Simulation summary

## low-density a-InGaZnO$_{4}$ model with ρ = 5.24 g·cm⁻³, O atom (of a hydroxyl; neighbours Zn at 2.03 Å (which has 4 O), Zn at 2.11 Å (4 O), Zn at 2.12 Å (4 O); H at 0.971 Å; 0.97 Å from the defect) at interstitial H (charge +1; as a hydroxyl; nearest metals Zn at 2.5 Å, Zn at 2.6 Å, Zn at 2.6 Å, In at 2.7 Å and In at 3.2 Å)
LAK ΔSCF on r2SCAN geometries results
remark: a learned potential made the glass; includes a lasting rearrangement of the glass; without the cell's charged background, about 0.2 eV higher per unit of positive charge
ΔBE(O 1s) relative to the O mean in the defect-free film: 1.51 eV